r2SCAN meta-GGA run on FrCuH4 (C2/m, #12) finished: average volume per atom = 19 A^3/atom
r2SCAN meta-GGA run on Rb2SmTbO4 (P2/m, #10) finished: average volume per atom = 18 A^3/atom
r2SCAN+U run on TlCaVF6 (Imma) finished: average volume per atom = 16 A^3/atom
r2SCAN meta-GGA run on TlZnCrSe3 (P2_1/m, #11) finished: average volume per atom = 25 A^3/atom
r2SCAN meta-GGA run on ordered NiSb0.5As1.5 (Pm, #6) finished: average volume per atom = 17 A^3/atom
r2SCAN+rVV10 run on Cs2Rb5O2Br3 (I4/mmm, #139) finished: average volume per atom = 35 A^3/atom
r2SCAN meta-GGA run on ZrTi2Mn9 (C2/m, #12) finished: average volume per atom = 15 A^3/atom
r2SCAN+rVV10 run on Ca5In4Sb5 (P4nc) finished: average volume per atom = 29 A^3/atom
r2SCAN meta-GGA run on MoPd6Ag (P4/mmm, #123) finished: average volume per atom = 15 A^3/atom
r2SCAN meta-GGA run on Nb2Ni2Al (Cmmm) finished: average volume per atom = 14 A^3/atom
r2SCAN+U run on CeNiV2O8 (P-3m1, #164) finished: average volume per atom = 14 A^3/atom
r2SCAN+rVV10 run on CdAt2 (P-3m1, #164) finished: average volume per atom = 39 A^3/atom